Computed values

According to r²SCAN, an In atom (bonded to 4 O; 3.58 Å from the defect) at an O vacancy (charge 0; the missing O was bonded to 2 In and 2 Zn; nearest metals In at 1.4 Å, Zn at 2.0 Å, Zn at 2.0 Å, Zn at 3.3 Å and Ga at 3.3 Å) in amorphous InGaZnO4 (cooled at 270 K/ps) (remark: such values missed their lab check, which had only other elements; a learned potential made the glass; the structure isn't a minimum in HSE06; includes a lasting rearrangement of the glass) has a C_Q (e²qQ/h) of ¹¹⁵In of 140 MHz and an asymmetry parameter of the nuclear quadrupole interaction of 0.85.
According to optB88-vdW//r2SCAN+rVV10, the reaction Mo(CO)6 → Mo(CO)5* + CO on amorphous SiO2 slab terminated by 4.1 F per nm² (A = 1.45 nm² per cell) (remark: r2SCAN+rVV10 missed its lab check on barriers; one patch of a glass that a learned potential made; the saddle may be that of another motion; the slab has a lower form) has an Ea from the adsorbed state of 1.58 eV and an apparent activation energy relative to the separated reactants of 0.75 eV.